We ran GGA-PBEsol on a 2D form of Hf2ZrTiS8 and found that its enthalpy of mixing from the two-dimensional end members Hf3TiS8 and Zr3TiS8 of the same structure type is 0.482 meV per atom. When a neutral Nb monovacancy (VNb) (site 1 of 4) in HfTaNb4N6 [Amm2] (24-atom cell) is calculated with GGA-PBE, the D(E) averaged from about 0.4 eV below to about 0.4 eV above E_F is 0.280 states/eV per atom. We ran revPBE+D3(BJ) on the (100) surface of In2BAlN4 [I-4] (11.4 Å film) and found that its conduction band minimum below the vacuum level is 4.52 eV. When C substituting for N in B2PN [P-4m2] (1 in 8) is calculated with mBJ, the calculated largest eigenvalue gap in the neighborhood of the Fermi level is 1.374 eV and the calculated gap between the highest occupied and lowest unoccupied levels is 0.000 eV. We ran GGA-PBEsol on Cd4HgTe5 [R3m] and found that its lowest zone-centre optic mode frequency (negative when imaginary) is 17.84 cm-1. We ran PET-OMAD-S+D3(BJ) (machine-learned potential) on HgZnTeSe [P3m1] and found that its C44 is 13.13 GPa, its Poisson's ratio (Hill) is 0.396, its v_L (polycrystal) is 3.043 km s⁻¹, its v_t (polycrystal) is 1.265 km s⁻¹ and its elastic Debye temperature θ_D is 141.6 K. When a neutral H interstitial (H_i) in Al2Ir [P4/mmm] (24-atom cell, Ir-rich) is calculated with PW91 (remark: doubtful: it includes the strain energy of another functional's geometry), the formation energy E_f is -0.64 eV. We ran WC on the (010) surface of AuCuSn2 [Pnnm] (7.2 Å film) and found that its E_vac − E_F is 4.22 eV. We ran DFT-LDA on MgZnO2 [P4/mmm] and found that its calculated largest eigenvalue gap in the neighborhood of the Fermi level is 1.454 eV and its calculated gap between the highest occupied and lowest unoccupied levels is 1.454 eV. In the lab, Mg0.5Zn0.5O (alloy) shows a band gap of 4.5 eV (film). We ran PBE+D3(BJ) on a 2D form of WSTe [Pm] (1 layer) and found that its calculated VBM–CBM gap is 0.00 eV. We ran GLLB-SC on the rock-salt SrSe (110) surface [Fm-3m] (6.6 Å film) and found that its calculated minimum direct band gap is 3.772 eV. As measured, bulk SrSe (NaCl structure, Fm-3m) has a smallest direct gap of 4.47 eV (2 K, at X). When KNaTa2O6 [Pmm2] is calculated with SevenNet-l3i5 (machine-learned potential), the atomic volume is 12.9 A^3/atom.